DFT results

Within r2SCAN, a Zn atom (bonded to 4 O; 2.16 Å from the defect) at an O vacancy holding two H (charge 0; as two H on metals; the missing O was bonded to 1 In, 1 Ga and 1 Zn; nearest metals Ga at 1.8 Å, Zn at 2.2 Å, In at 2.3 Å, Zn at 2.8 Å and Ga at 3.6 Å) in glassy InGaZnO4 (remark: not checked against measurements; a learned potential made the glass; includes a lasting rearrangement of the glass; with the core hole its sign may differ) is found to have an initial-state Zn 1s binding-energy shift (relative to its element's mean in the defect-free film) of 0.24 eV and an initial-state Zn 1s binding-energy shift (relative to the same atom without the defect) of 0.45 eV.